Simulation summary

zirconia(101) (tetragonal zirconia structure) covered by tungsten(110) by r2SCAN+rVV10 => spacing 1.52 Å
AlInN$_{2}$(010) [wurtzite (10-10)]/boron phosphide (111)B by r2SCAN+rVV10 with HSE06 band edges => valence offset (film less substrate) -1.22 eV, conduction offset (film less substrate) -0.660 eV
CaGe$_{2}$O$_{5}$(100)/SrIn$_{2}$P$_{2}$(0001) by r2SCAN+rVV10 with HSE06 band edges => valence offset (film less substrate) -3.04 eV, conduction offset (film less substrate) 0.628 eV
Im-3m Mo(110) on Pbam Bi2Al4O9(001) by r2SCAN+rVV10 with HSE06 band edges (remark: this method failed a lab check: a barrier's change between two metals on one substrate) => electron barrier 1.39 eV, hole barrier 2.47 eV
Pm-3m LaZn(110) on C2/m Zn2V2O7(110) by r2SCAN+rVV10 => shortest distance across 2.00 Å, interface dipole -2.00 eV
AlInP$_{2}$(100) [zincblende (110)] covered by lanthanum yttrium oxide (110), lattice match 2 by r2SCAN+rVV10 => work of separation 1.41 J/m², shortest distance across 1.75 Å, interface dipole -2.49 eV
pentavanadium trisilicide (110)/AlInP$_{2}$(100) [zincblende (110)] by r2SCAN+rVV10 with HSE06 band edges (remark: this method failed a lab check: a barrier's change between two metals on one substrate) => electron barrier 0.769 eV, hole barrier 1.42 eV
hafnium triselenide (001)/silicon carbide (110) (F-43m) by r2SCAN+rVV10 with HSE06 band edges => valence offset (film less substrate) 0.277 eV, conduction offset (film less substrate) -1.12 eV
barium oxide (100)/tin dioxide (100) by r2SCAN+rVV10 with HSE06 band edges => valence offset (film less substrate) 2.75 eV, conduction offset (film less substrate) 3.12 eV
cobalt chromite (110)/monoclinic alumina(100), lattice match 2 by r2SCAN+rVV10 with HSE06 band edges => valence offset (film less substrate) 1.20 eV, conduction offset (film less substrate) -1.59 eV
zinc metatitanate (0001) covered by molybdenum disilicide (110) by r2SCAN+rVV10 => shortest distance across 2.52 Å, interface dipole -0.537 eV
hafnium diselenide (0001) covered by tantalum disulfide (0001) by r2SCAN+rVV10 (remark: this method failed a lab check: work of separation) => work of separation 0.300 J/m²
LaCuO$_{2}$(01-12)/cobalt sulfarsenide (010) by r2SCAN+rVV10 with HSE06 band edges => valence offset (film less substrate) -0.403 eV, conduction offset (film less substrate) 1.63 eV
magnesium germanide (111) covered by antimony(0001) by r2SCAN+rVV10 (remark: this method failed a lab check: work of separation) => work of separation 0.703 J/m²
Ca$_{2}$ZnN$_{2}$(110) covered by tantalum tetratelluride (110) by r2SCAN+rVV10 => shortest distance across 2.25 Å, interface dipole 0.691 eV
yttrium fluoride (010) (β-YF3 structure) covered by AgMg(110) by r2SCAN+rVV10 with HSE06 band edges => electron barrier 2.87 eV